When Si27.5Mg8.7O63.8 glass is calculated with r²SCAN with HSE06's shift (remark: a learned potential made the glass), the calculated Eg (Tauc) is 6.51 eV and the index of refraction (n) for 633 nm light is 1.508.
We ran r²SCAN+rVV10 on Si36.7Zr4.1O14.2N45 glass (remark: a learned potential made the glass) and found that its mass density is 3.262 g/cm3, its tensile modulus is 202 GPa, its average cation coordination number is 4.20, its mean bond distance is 1.785 angstrom and its E_form is -1.52 eV atom⁻¹.